Ru(10-15): cyclo[CH2CH2CH2CHCH]* → cyclo[CH2CH2CHCHCH]* + H* by r²SCAN+rVV10//rev-vdW-DF2 (remark: the same calculation in rev-vdW-DF2 missed its lab check) => activation barrier from the adsorbed reactant 0.19 eV, energy of the transition state relative to the gas-phase reactant -2.10 eV
reaction Mo(CH2CHCH2)Cp(CO)* → Mo(CH2CHCH2)(Cp)* + CO* on Mo(321) by RPBE//rev-vdW-DF2 (remark: the barrier may be too low, as DFT didn't follow the whole path) => activation barrier from the adsorbed reactant 0.67 eV